Calculated properties

According to transition-state theory on HSE06-D3(BJ)//r2SCAN+rVV10, the reaction N-H* + MoO2Br2 → N-MoO2Br* + HBr at a full inhibitor layer of acetylacetone (enol) (bound by Hacac + NH2* → C5H7O2* + NH3; 3.4 per nm²) on a-Si3N4 with an areal density of 4.3 per nm² for NH2 and 4.3 per nm² for NH (1.16 nm² cell, gas at 10 Pa) (remark: not checked against measurements; its edge-sharing tetrahedra may be unusually reactive; one patch of a glass that a learned potential made; other bonds change too; the separated products may be too high; the slab has a lower form; with estimated vibrations) has an Arrhenius activation energy for desorption of the gaseous product at 400 °C of 0.61 eV and a log10[k_des(product) (s⁻¹)] at 400 °C of 10.9.
At the transition-state theory on optB88-vdW//r2SCAN+rVV10 level, the reaction [C2H2N3]* + Ru(EtCp)2 → EtCp* + [C2H2N3]Ru(EtCp) (Ru(EtCp)2 = bis(ethylcyclopentadienyl)ruthenium) at a full inhibitor layer of 1,2,4-triazole (bound by triazole + OH* → C2H2N3* + H2O; 3.4 per nm²) on amorphous SiO2 with 4.1×10¹⁴ OH/cm² (1.45 nm² cell, gas at 10 Pa) (remark: not checked against measurements; one patch of a glass that a learned potential made; the by-product is still bonded; the slab has a lower form; with estimated vibrations) shows an Arrhenius activation energy for desorption of the gaseous product at 250 °C of 1.21 eV and a log10[k_des(product) (s⁻¹)] at 250 °C of 7.5.
At the transition-state theory on ωB97M-V//r2SCAN+rVV10 level, the reaction Mo(MeCp)(CO)2(NO) → Mo(MeCp)(CO)(NO)* + CO (Mo(MeCp)(CO)2(NO) = dicarbonyl(methylcyclopentadienyl)(nitrosyl)molybdenum) at a full inhibitor layer of (dimethylamino)trimethylsilane (bound by SiMe3(NMe2) + H* → SiC3H9* + C2H7N; 2.7 per nm²), less one molecule per cell, on amorphous Al2O3 with 7.2×10¹⁴ OH/cm² (1.11 nm² cell, gas at 10 Pa) (remark: not checked against measurements; one patch of a glass that a learned potential made; the slab has a lower form; with estimated vibrations) shows an Arrhenius activation energy for desorption of the gaseous product at 250 °C of 0.31 eV and a log10[k_des(product) (s⁻¹)] at 250 °C of 10.9.
At the transition-state theory on rev-vdW-DF2//r2SCAN+rVV10 level, the reaction C6H6N* + H* → aniline at a full inhibitor layer of aniline (bound by aniline + OH* → C6H6N* + H2O; 4.2 per nm²) on amorphous HfO2 with 6.7×10¹⁴ OH/cm² (1.19 nm² cell) (remark: r2SCAN+rVV10 missed its lab check on layers' densities and losses; one patch of a glass that a learned potential made; other bonds change too; with estimated vibrations) shows an Arrhenius activation energy for desorption of the gaseous product at 250 °C of 1.15 eV and a log10[k_des(product) (s⁻¹)] at 250 °C of 7.0.
According to transition-state theory on rev-vdW-DF2//r2SCAN+rVV10, the reaction C4H9O2* + H2O → C4H10O2 + OH* at a full inhibitor layer of butanal (bound by butanal + H* → C4H9O*; 3.0 per nm²) on hydroxylated monoclinic ZrO2(-111) with 4.5 bridging OH nm⁻² (1.33 nm² cell, gas at 10 Pa) (remark: r2SCAN+rVV10 missed its lab check on layers' densities and losses) has an Arrhenius activation energy for desorption of the gaseous product at 250 °C of 1.27 eV and a log10[k_des(product) (s⁻¹)] at 250 °C of 6.6.